{"formula": "tetragonal ZnCoS2", "sg": "P-4m2", "xc": "TASK", "largest single-site spin moment (m_max) [μB]": 2.372}